First-principles data

N on O's site with added H near the interface of amorphous HfO2 on amorphous In3GaZn2O8, 2.6 Å into the amorphous In3GaZn2O8 from interface 1 by DFT-HSE06 (remark: one site in one model; a metastable level; the glass itself may hold the carrier; the passivant doesn't stay bonded at the defect; includes a wider rearrangement of the stack; this method missed its lab check) -> E(+4/+3) − EV, with EV of amorphous In3GaZn2O8 1.51 eV, E(+3/+2) − EV, with EV of amorphous In3GaZn2O8 1.37 eV